Crystal & Space group & Theory & Result \\
\hline
KGd$_2$CuMo$_4$O$_{16}$ & C2/c, no. 15 & DFT (r2SCAN) & number of 3p electrons per potassium atom in filled states 6.0; K 3p-band center vs. VBM (occupied states) -12.83 eV; number of 5d electrons per gadolinium atom in filled states 1.1; Gd 5d-band center vs. VBM (occupied states) -5.45 eV; number of 4f electrons per gadolinium atom in filled states 7.1; Gd 4f-band center vs. VBM (occupied states) -4.84 eV \\
Sr$_4$GaON$_3$ & Pbca, no. 61 & DFT (r2SCAN) & V$_{zz}$(Ga) 21.6 ×10²¹ V/m²; EFG asymmetry (Ga) 0.18; Ga quadrupolar coupling constant C$_Q$ (absolute value) 89.2 MHz; highest Ga NQR frequency 44.9 MHz; V$_{zz}$(O) -2.11 ×10²¹ V/m²; EFG asymmetry (O) 0.15 \\
B20 rhodium germanide & - & DFT (r2SCAN) & g(E$_F$) 0.15 per eV per atom \\
Y$_8$InS$_4$ & I4/m, no. 87 & r²SCAN+rVV10 & absorption cross section per unit volume of a small sphere in water from 400 to 700 nm 24 μm²/μm³; absorption cross section per unit volume of a small sphere in water from 700 to 1350 nm 8.3 μm²/μm³ \\
MnCoGa$_2$ & P4/mmm, no. 123 & DFT (r2SCAN) & elastic constant C$_{11}$ 233 GPa; elastic constant C$_{12}$ 74.6 GPa; elastic constant C$_{13}$ 92.3 GPa; elastic constant C$_{33}$ 179 GPa; elastic constant C$_{44}$ 89.3 GPa; elastic constant C$_{66}$ 90.3 GPa \\
NiRhGe & Pnma, no. 62 & DFT (r2SCAN) & average volume per atom 12.8 Å3/atom \\
CrRh$_4$Pt$_4$ & I4/mmm, no. 139 & DFT (r2SCAN) & average imaginary part of the interband relative permittivity (800–2500 nm) 74 \\
MgZr$_2$Ti & P4/mmm, no. 123 & DFT (r2SCAN) & reflectivity (450 nm) 61 %; reflectivity (550 nm) 62 %; reflectivity (633 nm) 62 %; reflectivity (650 nm) 63 % \\
Cu$_2$HgGeTe$_3$S & Cm, no. 8 & r²SCAN+rVV10 & solar energy absorption of an opaque layer 64 %; visible light transmittance of a 10 nm film 46 %; hyperbolic bandwidth 0.00 eV; average imaginary part of the interband relative permittivity (800–2500 nm) 7.2 \\
AuGaTe$_3$ & P$\bar{1}$, no. 2 & r²SCAN+rVV10 & g(E$_F$) 0.040 per eV per atom \\
Y$_2$Ru$_3$Rh & R$\bar{3}$m, no. 166 & DFT (r2SCAN) & hyperbolic bandwidth 0.00 eV; average imaginary part of the interband relative permittivity (800–2500 nm) 60 \\
HfCr$_5$P$_3$ & P2$_1$/m, no. 11 & DFT (r2SCAN) & number of 5d electrons per hafnium atom in filled states 3.1; mean energy of the filled hafnium 5d states measured from the Fermi level -3.36 eV; number of 3d electrons per chromium atom in filled states 5.2; mean energy of the filled chromium 3d states measured from the Fermi level -2.48 eV; number of 3p electrons per phosphorus atom in filled states 3.7; mean energy of the filled phosphorus 3p states measured from the Fermi level -5.21 eV \\